DFT results

Task: estimate the PBEsol result for a (010)-oriented InGaAlP3 surface in No. 44 (9.9 Å film).
Answer: surface energy γ 0.8 J m⁻²

Task: estimate the MACE-MPA-0 (machine-learned potential) result for the (101) surface of defect stannite ZnIn2Se4 in I-42m (10.5 Å film).
Answer: surface energy γ 0.4 J m⁻²

Task: estimate the PBEsol result for a (110)-oriented chalcopyrite LiInSe2 surface in No. 122 (4.2 Å film).
Answer: surface energy γ 0.3 J m⁻²

Q: What does PBE give for a (001)-oriented CoPtGeSi surface in No. 4 (5.5 Å film) (remark: doubtful: it includes the strain energy of another functional's geometry)?
A: The surface energy γ is 1.0 J m⁻².

Q: What does PBE give for the (0001) surface of hcp Co in P63/mmc (9.9 Å film) (remark: doubtful: it includes the strain energy of another functional's geometry)?
A: The surface energy γ is 2.1 J m⁻².
In the lab, Co (β (HCP), P63/mmc) shows a mean surface energy of 2.1 J/m².

Q: What does PBEsol give for the (11-20) surface of Y2ScAlN4 in R3m (8.1 Å film)?
A: The surface energy γ is 2.2 J m⁻².

Q: What does MACE-MPA-0 (machine-learned potential) give for a (110)-oriented PbGe surface in No. 216 (9.1 Å film)?
A: The surface energy γ is 0.4 J m⁻².

Task: estimate the PET-OMat-S (machine-learned potential) result for the (101) surface of ThCr2Si2-type SrCo2P2 in I4/mmm (7.1 Å film).
Answer: surface energy γ 1.1 J m⁻²